DFT results

According to PBEsol ΔSCF on r2SCAN+rVV10 geometries, a surface W atom (bonded to 10 W, and to Cl and Ta of the adsorbate; 0.1 Å above the adsorbate-free surface's top heavy atom; one of 2 alike) beside intact adsorbed TaCl5 on bare W(110) slab (adsorbed at an areal density of 0.88/nm²) (remark: its lab check passed, but had no case like this; partly dissociated, with a bond stretched by over 18%; at best metastable, as a reacted form is lower) has a W 4f7/2 binding energy (referenced to the Fermi level, calibrated to one measured line) of 31.31 eV and a W 4f7/2 chemical shift referenced to the substrate's own W 4f7/2 line of -0.08 eV.